1. gaseous CF3CHCF3: ωB97M-V//ωB97X-D3(BJ) (remark: not checked against measurements) adiabatic electron affinity EA_ad 2.64 eV
2. bare Ru(0001), H2 adsorbed on a full inhibitor layer of ethanethiol (bound by EtSH → C2H5S* + ½ H2; 6.3 per nm²), 1.57 nm² cell: transition-state theory on optB88-vdW//r²SCAN+rVV10 (remark: r2SCAN+rVV10 missed its lab check on layers' densities and losses) log10 k<sub>des</sub> (k<sub>des</sub> in s⁻¹) for desorption of the intact molecule at 150 °C 11.6, log10 k<sub>des</sub> (k<sub>des</sub> in s⁻¹) for desorption of the intact molecule at 250 °C 11.5, log10 k<sub>des</sub> (k<sub>des</sub> in s⁻¹) for desorption of the intact molecule at 350 °C 11.5, log10 k<sub>des</sub> (k<sub>des</sub> in s⁻¹) for desorption of the intact molecule at 450 °C 11.4
3. amorphous InGaZnO4, O atom (neighbours Ga at 1.92 Å (which has 5 O), Zn at 1.92 Å (3 O), Zn at 1.97 Å (4 O); 3.32 Å from the defect) at an O vacancy (charge 0; the missing O was bonded to 1 In, 1 Ga and 2 Zn; nearest metals Ga at 1.8 Å, In at 2.3 Å, Zn at 2.5 Å, Zn at 2.5 Å and Zn at 3.2 Å), 1 eV broadening, energy scale calibrated to ZnO's measured peak: LAK with a full core hole on r²SCAN geometries (remark: not checked against measurements; a learned potential made the glass) oxygen K-edge photoabsorption cross section at peak 1 of 2 1.12 Mb, O K-edge absorption cross section at the 2nd of 2 peaks 0.64 Mb
4. c-C(CH<sub>2</sub>CH<sub>3</sub>)CHCH(O)CHCHCH/Mo(111): r²SCAN+rVV10//rev-vdW-DF2 (remark: the same calculation in rev-vdW-DF2 missed its lab check) formation energy referenced to gas-phase CH<sub>4</sub>, H<sub>2</sub>O and H<sub>2</sub> 5.93 eV
5. amorphous In-Ga-Zn oxide (In:Ga:Zn = 3:1:2), In atom (bonded to 4 O and 1 H; to 5 O without the defect; 1.94 Å from the defect) at an O vacancy holding one H (charge +1; as H on metal; the missing O was bonded to 3 In and 1 Ga; nearest metals In at 2.0 Å, In at 2.2 Å, In at 2.3 Å, Ga at 2.8 Å and Zn at 3.2 Å): LAK on r²SCAN geometries (remark: such values missed their lab check, which had only other elements; a learned potential made the glass) indium-115 quadrupolar coupling C_Q -105 MHz
6. α-Al2O3 [R-3c], Ge on Al's site, charge -1: DFT (r2SCAN) average Bader charge of 3 O atoms 2.1 Å from the defect center -1.61 e, average Bader charge of 3 O atoms 2.3 Å from the defect center -1.63 e, net Bader charge of one aluminum atom located 2.8 Å from the centre of the defect 2.53 e, average Bader charge of 3 Al atoms 2.9 Å from the defect center 2.52 e, average Bader charge of 3 Al atoms 3.1 Å from the defect center 2.52 e, average Bader charge of 2 O atoms 3.2 Å from the defect center -1.68 e
7. amorphous SiO2, reaction Si-O + CH3OH → Si-OCH3 + H-O of one molecule with one Si-O bond, at one 1.64 Å bond picked for a low transition state, with the attacked Si bonded to 4 O, and the leaving O to 2 Si at an angle of 128° to the bond, in the product: r²SCAN+rVV10 (remark: a learned potential made the glass) Bader charge on the attacked Si atom 3.26 e, Bader charge q(O) of the leaving atom -1.47 e, QTAIM charge of the molecule's O atom -1.40 e, Bader charge of the transferred hydrogen 0.66 e
8. OH- and H-passivated Si(100)-2×1 (one of each per dimer, OH lining one side of the row and H the other), surface O atom (bonded to Si, and to Mo of the adsorbate; level with the adsorbate-free surface's top heavy atom; one of 2 alike) beside the adsorbed product of the step O-H* + O-MoO2Cl* → (O)2MoO2* + HCl (earlier: MoO2Cl2 binds at O-H and loses Cl as HCl), adsorbed at a surface density of 0.85 × 10¹⁴ per cm²: r²SCAN on r²SCAN+rVV10 geometries (remark: the product may have lower forms; less sure, as electrons probably drifted into a level that the hole pulls down) atoms-in-molecules (AIM) charge on O with the core vacancy present and its charge counted -0.83 e
9. a-HfO<sub>2</sub> surface, F surface density 6.7 nm⁻², reaction HfBr* + F* + SiBr4(g) → HfBr2* + SiFBr3(g) at a top Hf atom (originally bonded to 5 F and 1 O), 1.19 nm² supercell: RPBE//r²SCAN+rVV10 (remark: not checked against measurements; a state may be metastable; one patch of a glass that a learned potential made; the surface is metastable, as it has a lower form) ΔE<sub>rxn</sub> for the ligand-uptake step 0.02 eV
10. gas-phase reaction Ti(OEt)4 → Ti(OH)(OEt)3 + C2H4: ωB97M-V//PBE0-D3(BJ) (remark: not checked against measurements) enthalpy of activation, ΔH‡, at T = 298 K for one step 262.2 kJ/mol, single-step Gibbs free energy barrier at 298 K and 1 bar 263 kJ/mol, single-step Gibbs free energy barrier at 500 K and 1 bar 263 kJ/mol, single-step Gibbs free energy barrier at 700 K and 1 bar 263 kJ/mol
11. an α-In2Se3-type monolayer of In2Se3, in a form with sixfold metals and the middle anion moved towards a lower metal, on the polar form's lattice: r²SCAN+rVV10 (remark: not checked against measurements) E − E<sub>polar</sub> 11.65 meV per 5-atom cell
12. clean CoSi<sub>2</sub>(111) with the surface stacking sequence Si/Co/Si, Hf atom (bonded to 4 N, and to 3 Co of the surface) of intact adsorbed Hf(NMe2)4, adsorbed at a surface density of 0.91 × 10¹⁴ per cm²: r²SCAN ΔSCF on r²SCAN+rVV10 geometries (remark: its lab check passed, but had no case like this; its calibration, in a metal, may not carry over; less sure for a transition metal in a compound) E<sub>B</sub>(Hf 4f7/2) (E<sub>F</sub> = 0, calibrated to one experimental line) 15.80 eV
13. SiF2N(CH3)2 adsorbed on Ni/Si-terminated NiSi(111): RPBE//rev-vdW-DF2 (remark: the same calculation in rev-vdW-DF2 missed its lab check) E<sub>form</sub> relative to CH<sub>4</sub>, NH<sub>3</sub>, SiH<sub>4</sub>, HF and H<sub>2</sub> gases -0.94 eV
14. β-Si<sub>3</sub>N<sub>4</sub> [#176], interstitial C, charge +3, Cs symmetry, atom: the defect's C, with 3 N and 2 Si as neighbours: DFT (r2SCAN) ω<sub>E</sub> (stiffest axis, all other atoms clamped) 1057 cm^-1, ν̃_E (intermediate-stiffness axis, all other atoms fixed) 1024 cm^-1, single-atom vibrational frequency in the softest direction with all other atoms frozen 621 cm^-1